DFT results

Task: estimate the HSE06 hybrid DFT result for a (110) film of La2AsSb (about 9 Å thick ({100} on the underlying cubic axes)).
Answer: calculated VBM–CBM gap 0.00 eV

Task: estimate the rMS-RPBEl result for V5W3 (Cmmm).
Answer: average volume per atom 14.3 Å^3/atom

Q: What does DFT (PBEsol) give for a Hf atom occupying a W lattice site (Hf_W) (next to 4 Ta and 4 W) in Ta2W5 (R-3m) (1 in 20)?
A: The DOS within ~0.4 eV of EF is 0.487 states/eV per atom.

Q: What does r2SCAN meta-GGA give for As substituting for N in In4NP3 (Amm2) (1 in 4)?
A: The cell parameter a is 4.062 angstrom, the lattice parameter b is 8.152 angstrom, the lattice constant c is 11.46 angstrom, the ⟨dNN⟩ (dopant site, 4-fold coordination) is 2.660 angstrom and the per-atom volume change ΔV/V0 is 3.306 %.

Task: estimate the SOGGA result for Y5PdCu4 (P4/mmm) (remark: doubtful: it includes the strain energy of another functional's geometry).
Answer: E_form -0.31 eV atom⁻¹

Q: What does HISS give for the MgTi4O8(001) surface (F-43m) (4.2 Å film)?
A: The valence band maximum below the vacuum level is 3.04 eV.

Task: estimate the DFT (PBEsol) result for the scheelite erbium orthovanadate(001) surface (8.3 Å film) (remark: doubtful: the run may have ended in a false, metastable or unconverged electronic or spin state).
Answer: electron affinity (EA) 6.35 eV

Task: estimate the HSE06 hybrid DFT result for GdSbO4 (P2/c).
Answer: average volume per atom 13.0 Å^3/atom

Q: What does DFT (PBEsol) give for a neutral Ru vacancy defect (v_Ru) in CaRuGa2 (R-3m) (32-atom cell)?
A: The DOS within ~0.4 eV of EF is 0.508 states/eV per atom.

Q: What does DFT-LDA give for a neutral In vacancy in Ca5Cu2In (Fmmm) (32-atom cell)?
A: The DOS within ~0.4 eV of EF is 0.735 states/eV per atom.

Task: estimate the rVV10 result for a 2D sheet of Hf2TaS4Se2 (C2/m) (1 layer).
Answer: E_form -1.24 eV atom⁻¹

Task: estimate the HSEsol result for the (100) surface of SrPdAuSn2 (P4/nmm) (4.7 Å film).
Answer: work function φ 3.67 eV

Task: estimate the MS-B86bl result for a vanadium atom occupying a Sc lattice site (site 3 of 3) in Sc5O2 (P-1) (1 in 20) (remark: doubtful: it includes the strain energy of another functional's geometry).
Answer: substitution energy E_sub 1.34 eV

Task: estimate the r2SCAN meta-GGA result for Hf3Ge2 (P4/mbm).
Answer: DOS within ~0.4 eV of EF 0.600 states/eV per atom

Q: What does DD-RSH-CAM give for a Zn atom occupying a Bi lattice site (Zn_Bi) (site 3 of 3) in Bi3InS6 (Cm) (1 in 9) (remark: doubtful: the k-mesh, or the interpolation on it, may be too coarse)?
A: The calculated max. energy gap near EF is 1.257 eV and the total spin moment ms of the cell is 0.500 μ_B.

Task: estimate the r2SCAN meta-GGA result for the Ga4AlN3P2(100) surface (C2) (15.4 Å film) (remark: doubtful: it includes the strain energy of another functional's geometry).
Answer: γ_surf 2.11 J/m^2

Measurements on CuInS2 (I-42d) find a band gap of 1.5 eV (chalcopyrite, 298 K).
Task: estimate the HISS result for chalcopyrite copper indium sulfide (I-42d).
Answer: calculated max. energy gap near EF 1.928 eV and calculated highest occupied to lowest unoccupied eigenvalue gap 1.928 eV

Task: estimate the DFT-LDA result for Hf2RuAu6 (C2/m) (remark: doubtful: it includes the strain energy of another functional's geometry).
Answer: E_form -0.42 eV atom⁻¹

Q: What does r2SCAN meta-GGA give for Y6AlSb2 (P-62m)?
A: The DOS within ~0.4 eV of EF is 1.203 states/eV per atom.

Q: What does SevenNet-0 (machine-learned potential) give for CaMg2Hf9N3 (P-3m1)?
A: The E_form is -0.74 eV atom⁻¹.

Q: What does r2SCAN+rVV10 give for the CaYSeS(11-20) surface (R3m) (5.9 Å film)?
A: The γ_surf is 1.18 J/m^2.

Q: What does DFT (PBEsol) give for a Ti atom occupying a Zr lattice site (Ti_Zr) (next to 2 C and 4 N) in Hf3Zr3CN3 (P1) (1 in 9)?
A: The substitution energy E_sub is 0.54 eV.

Q: What does HSE06 hybrid DFT give for Sc3Rh2Al (P4/mmm) (remark: doubtful: it includes the strain energy of another functional's geometry)?
A: The E_form is -1.00 eV atom⁻¹.

Task: estimate the HSE06+D3 result for Mg2SbAsSe6 (R3).
Answer: strong-absorption onset (α = 10 μm⁻¹) 2.475 eV, reflectivity at 589 nm 25.53 %, n at 589 nm 3.042, absorption index k at 589 nm 0.004, n at 193 nm 2.263 and absorption index k at 193 nm 1.442